[PBE0-D3(BJ)//ωB97X-D3(BJ)] gaseous Ni(OH)(iPr-amd), name: (N,N'-diisopropylacetamidinato)(hydroxo)nickel (remark: not checked against measurements): vertical ionization potential = 7.39 eV, electron affinity E(optimized neutral) − E(optimized anion) = 0.85 eV, VDE (anion) = 1.17 eV
[RPBE//r2SCAN+rVV10] Ge(111) with a full layer of Br, one on each top Ge atom, etch step (*Ge)3GeBr + H2O(g) + H2O(g) → (*Ge)3Ge(OH) + HBr(g) + H2O(g) (H2O replacing Br, with a second H2O as the proton's relay), lateral cell area of 1.25 nm² (remark: not checked against measurements): co-adsorption energy of both molecules before reaction (negative if bound) = -0.10 eV, ΔE_rxn (separated reactants → separated products) = 0.47 eV, energy of reaction from the isolated reactants to the adsorbed products, without desorption = 0.35 eV, energy change on desorption of both gaseous products = 0.13 eV
[DD-r2SCAN] α-aluminum(III) oxide (R3̄c), substitutional Cl on the O site paired with substitutional F on the O site, ground-state structure at each charge state q (remark: the pair may not be bound; not checked against measurements): V_rel (q = +2, EF = VBM) = 15.1 Å³, relaxation volume in charge state +2 with the Fermi level at the conduction band minimum = 31.2 Å³, linear strain dependence of the formation energy under in-plane biaxial tension on (001), defect charge +2, Fermi level pinned at the valence band edge = -144 meV/%, lowest slope of formation energy vs. tensile strain among defect orientations, uniaxial stress along [100], charge +2, Fermi level at the valence band maximum = -97 meV/%, strain coefficient of the formation energy (tension positive) for uniaxial loading along [100] with free lateral relaxation, most positive over orientations, charge +2, Fermi level at EV = -27 meV/%
[transition-state theory with Eckart tunneling on PW6B95-D3(BJ)//ωB97X-D3(BJ)] ligand redistribution MoO₂Cl₂(g) + BBr₃(g) → MoO₂BrCl(g) + BBr₂Cl(g) (remark: not checked against measurements): log10 k at 100 °C (high-pressure limit, k in cm³ molecule⁻¹ s⁻¹) = -19.8, log10 k at 200 °C (high-pressure limit, k in cm³ molecule⁻¹ s⁻¹) = -18.8, log10 k at 300 °C (high-pressure limit, k in cm³ molecule⁻¹ s⁻¹) = -18.2, log10 k at 400 °C (high-pressure limit, k in cm³ molecule⁻¹ s⁻¹) = -17.7
[HSE06] Al₇BN₈ (Cm), substitutional Si on the N site, ordered alloy, Wyckoff position 2a, neighbors: 1 B + 3 Al, mean distance 1.83 Å (remark: the host's gap may be too narrow; not checked against measurements): transition level ε(3+/0) measured from the VBM = 2.54 eV, transition level ε(3+/0) measured down from the CBM = 2.50 eV, transition level ε(0/-) measured from the VBM = 3.07 eV, transition level ε(0/-) measured down from the CBM = 1.98 eV
[HSE06 on r2SCAN+rVV10 geometries] a free-standing (01-11) film of 6 cation layers cut from hexagonal (P-3m1) La2O3, indexed on a 3.9 × 3.9 × 6.1 Å cell, at +2% biaxial strain, bare (remark: not checked against measurements; the k-mesh can miss a band edge): electron affinity from the bulk CBM, averaged over both surfaces = 0.38 eV
[harmonic transition-state theory on r2SCAN+rVV10//rev-vdW-DF2] reaction Mo(C6H6)(CO)3* + O* → Mo(CO)3* + cyclo[CH(O)CHCHCHCHCH]* on Mo(110) precovered with 9.1 O per nm², simulation cell of 1.75 nm² in the surface plane (remark: the same calculation in rev-vdW-DF2 missed its lab check on clean surfaces' barriers; the path's real top is probably higher; only an estimate, as no saddle converged; may be too fast, as any rise to the separated fragments isn't counted): log₁₀(k1/s⁻¹), forward step, per site with θ = 1 for each adsorbed reactant, T = 200 °C = -34.1, log₁₀(k1/s⁻¹), forward step, per site with θ = 1 for each adsorbed reactant, T = 300 °C = -25.9, log₁₀(k1/s⁻¹), forward step, per site with θ = 1 for each adsorbed reactant, T = 400 °C = -20.1
[r2SCAN] bixbyite diindium trioxide, substitutional Mo on the In site paired with the O self-interstitial, charge state +1, at the In site coordinated by 6 O at 2.13–2.23 Å: avg. Bader charge (2 In sites, 2.9 Å from defect center) = 1.96 e, In Bader charge (one atom, 3.2 Å from the defect center) = 1.94 e, avg. Bader charge (2 O sites, 3.2 Å from defect center) = -1.25 e, avg. Bader charge (3 O sites, 3.4 Å from defect center) = -1.27 e, O Bader charge (one atom, 3.6 Å from the defect center) = -1.28 e, In Bader charge (one atom, 3.8 Å from the defect center) = 1.93 e
[r2SCAN with HSE06 band edges + a polaron self-interaction correction] YAG (yttrium aluminium garnet), substitutional Sr on the Y site (remark: the host's gap may be too narrow; the carriers probably lie mostly on the host's atoms; this method missed its lab check): transition level ε(0/-) measured from the VBM = 1.40 eV, transition level ε(0/-) measured down from the CBM = 4.86 eV
[r2SCAN] wurtzite-type AlN with Y substituting 16.7% of the cations in c-axis-oriented columns, zero stress, Al₄₀Y₈N₄₈ supercell, lowest-energy unconstrained polarization switching path found for 48 formula units (remark: not checked against measurements): transition-state energy for polarization switching, relative to the initial polar state = 73.6 meV per formula unit
[r2SCAN] MgZn₇Se₈ (F4̄3m), substitutional Ba on the Mg site, alloy with an ordered atomic arrangement: nearest-neighbor Ba-Se distance (charge state +1) = 2.90 angstrom, off-center displacement of Ba (charge state +1) = 0.90 angstrom, nearest-neighbor Ba-Se distance (charge state 0) = 2.96 angstrom, off-center displacement of Ba (charge state 0) = 0.86 angstrom
[HSE06 (relaxed in HSE06)] interstitial Cl in amorphous In-Ga oxide (In:Ga = 2:1) (remark: a learned potential made the glass; not checked against measurements; a lower hop is often missed; one hop doesn't show how mobile it is; the sites that gave a value needn't be typical): standard deviation over sites of the lowest single-hop barrier for Cl migration, charge -1 = 0.36 eV